- InGaAlAs3 in P3m1, neutral Al-on-Ga antisite, supercell size: 24 atoms, reference: pure elements: SevenNet-l3i5 (machine-learned potential) E_form -0.3 eV
- AlIr in R-3m, neutral H interstitial, 32-atom cell, Al-rich: BLYP (remark: doubtful: it includes the strain energy of another functional's geometry) E_form 1.1 eV
- ordered In0.5Ga0.5Sb in Cm, neutral Ga vacancy, supercell size: 36 atoms, reference: pure elements: PET-OMat-S (machine-learned potential) E_form 0.4 eV
- L12 NbRu3 in Pm-3m, neutral H interstitial, 32-atom cell, Ru-rich: DFT (PBE) E_form -0.2 eV
- CaMg3H8 in Immm, neutral Mg vacancy (site 2 of 2), supercell size: 24 atoms, reference: pure elements: AM05 (remark: doubtful: it includes the strain energy of another functional's geometry) E_form 2.9 eV
- MgCd5S3Te3 in Pm, neutral S vacancy (next to 4 Cd), supercell size: 24 atoms, reference: pure elements: DFT (r2SCAN) (remark: doubtful: it includes the strain energy of another functional's geometry) E_form 3.2 eV
- alpha-PbO2-type titania, neutral O vacancy, 24-atom cell, O-rich growth conditions: DFT (r2SCAN) E_form 5.9 eV
- MnGa4 in Im-3m, neutral Mn vacancy, 30-atom cell, Mn-rich growth conditions: SCAN (remark: doubtful: it includes the strain energy of another functional's geometry) E_form 2.8 eV
- ScInN2 in P4/mmm, neutral N vacancy (next to 2 In and 4 Sc), 32-atom cell, from the pure elements: DFT (PBEsol) (remark: doubtful: it includes the strain energy of another functional's geometry) E_form 2.5 eV
- SnSi2Ge3 in P3m1, neutral Si-on-Ge antisite (site 4 of 6), supercell size: 48 atoms, reference: pure elements: DFT (r2SCAN) E_form 0.1 eV
- Ge5Si in Cm, neutral Ge vacancy (next to 2 Ge and 2 Si), 30-atom cell, Si-rich growth conditions: DFT (r2SCAN) (remark: doubtful: it includes the strain energy of another functional's geometry) E_form 3.8 eV
- VSiC2 in P3m1, neutral Si-on-C antisite (next to 4 V), supercell size: 32 atoms, reference: pure elements: DFT (PBE) E_form 2.4 eV
- TlAuP2 in R3m, neutral Au vacancy, supercell size: 28 atoms, reference: pure elements: optB88-vdW (remark: doubtful: it includes the strain energy of another functional's geometry) E_form -0.9 eV
- CdTiPAs in R3m, neutral Ti vacancy, under +1% of biaxial strain in the (0001) plane (on the ordered crystal's own axes), 32-atom cell, from the pure elements: DFT (LDA) (remark: doubtful: it includes the strain energy of another functional's geometry) E_form 2.4 eV
- K2TaNbO6 in Pm, neutral O vacancy (site 1 of 5), supercell size: 30 atoms, reference: pure elements: DFT (PBEsol) E_form 5.8 eV
- TiTaSi4 in F222, neutral Ti vacancy, 36-atom cell, from the pure elements: SevenNet-l3i5 (machine-learned potential) E_form 3.3 eV
- In2GaAl3N6 in Cm, neutral Ga-on-Al antisite (site 3 of 3), supercell size: 36 atoms, reference: pure elements: DFT (PBE) E_form 1.8 eV
- ordered Ge0.5Si0.5O2 in P2_1, neutral Si self-interstitial, supercell size: 24 atoms, reference: pure elements: DFT (PBE) (remark: doubtful: it includes the strain energy of another functional's geometry) E_form 0.7 eV
- HfZr2TiO8 in Pm, neutral interstitial H atom, supercell size: 24 atoms, reference: pure elements: DFT (r2SCAN) (remark: doubtful: it includes the strain energy of another functional's geometry) E_form 2.7 eV
- MgSnO2 in Pm, neutral Sn self-interstitial, supercell size: 24 atoms, reference: pure elements: PBE+D3(BJ) E_form 1.5 eV
- CuAl7 in Pmmm, neutral Cu vacancy, 32-atom cell, Al-rich growth conditions: PET-MAD-S 1.6 (machine-learned potential) E_form 0.7 eV
- TiSiC2 in R3m, neutral C interstitial, 28-atom cell, from the pure elements: DFT (PBEsol) E_form 1.5 eV
- Zn2Ga3AlO8 in R-3m, neutral Al-on-Zn antisite, supercell size: 28 atoms, reference: pure elements: revPBE (remark: doubtful: it includes the strain energy of another functional's geometry) E_form -1.0 eV
- LaPd5 in P6/mmm, neutral La vacancy, 36-atom cell, Pd-rich growth conditions: DFT (PBE) E_form 2.2 eV
- WMoSe2Te2 in P3m1, neutral Mo-on-W antisite (site 1 of 2), 36-atom cell, from the pure elements: rev-vdW-DF2 (remark: doubtful: it includes the strain energy of another functional's geometry) E_form -0.6 eV
- β-germanium(IV) nitride in P6_3/m, neutral Ge vacancy, 28-atom cell, Ge-rich growth conditions: DFT (PBEsol) E_form 9.4 eV
- Mo2Se3Te in P3m1, neutral Mo vacancy (next to 3 Se and 3 Te), 24-atom cell, from the pure elements: PBE+D3(BJ) E_form 3.8 eV
- TaAl in P4/mmm, neutral interstitial N atom, 32-atom cell, Ta-rich growth conditions: MACE-MPA-0 (machine-learned potential) E_form -1.4 eV
- magnesium metasilicate in C2/m, neutral Mg vacancy, supercell size: 30 atoms, reference: pure elements: SevenNet-0+D3(BJ) (machine-learned potential) E_form 7.8 eV
- MgGa3 in P6_3/mmc, neutral Mg-on-Ga antisite, 24-atom cell, Mg-rich growth conditions: PET-MAD-S 1.6 (machine-learned potential) E_form -0.5 eV
- AlGaF6 in R-3, neutral F interstitial, 32-atom cell, from the pure elements: DFT (PBE) E_form 1.6 eV
- yttrium orthoaluminate in R32, neutral Al vacancy, supercell size: 40 atoms, reference: pure elements: r2SCAN+D3(BJ)-ATM (remark: doubtful: it includes the strain energy of another functional's geometry) E_form 10.0 eV